Calculated properties

- amorphous HfO2 with 6.7 OH/nm², reaction Hf(NMe2)4 → HfC8H24N4(H)* (in which the surface's O-H bond parts, with what it took from the surface in brackets; Hf(NMe2)4 = tetrakis(dimethylamido)hafnium) at a full inhibitor layer of pivalic acid (bound by tBuCOOH + OH* → C5H9O2* + H2O; 3.3 per nm²), less one molecule per cell,, 1.19 nm² slab cell, gas phase at 10 Pa: transition-state theory on optB88-vdW//r2SCAN+rVV10 (remark: not checked against measurements; a product has no bond to the surface, and might desorb; an unconfirmed saddle; one patch of a glass that a learned potential made; the product can fall back, so it assumes a further step that takes 1 s; with estimated vibrations) log10 of the net rate per site in s⁻¹, ignoring competing reactions (150 °C) -10.6, log10 of the net rate per site in s⁻¹, ignoring competing reactions (250 °C) -12.3, log10 of the net rate per site in s⁻¹, ignoring competing reactions (350 °C) -13.7
- CHCOH adsorbed on Ru(10-11): rev-vdW-DF2 shortest bond from adsorbate C to surface Ru 2.09 Å, C-H bond length within the adsorbate 1.10 Å, C-C bond length within the adsorbate 1.42 Å, C-O bond length within the adsorbate 1.36 Å, O-H bond length within the adsorbate 0.98 Å